HSE06@PBE predicts that a two-dimensional crystal of indium monosulfide has a calculated minimum direct energy gap of 2.855 eV.

MS2 predicts that Cs2SnBrClI4 (space group I4mm) (+1.5% biaxial strain in the (001) plane) has a calculated minimum direct energy gap of 1.015 eV.

rev-vdW-DF2 predicts that Sn5Mg3O8 (space group P4mm) has a calculated minimum direct energy gap of 1.247 eV.

HSE06@PBE gives alpha-quartz germanium dioxide ((0001) biaxial strain, ε = -1.2%) a calculated minimum direct energy gap of 5.317 eV. Experiment gives unstrained GeO2 (hexagonal, quartz type, P3121) a band gap of 6.6 eV.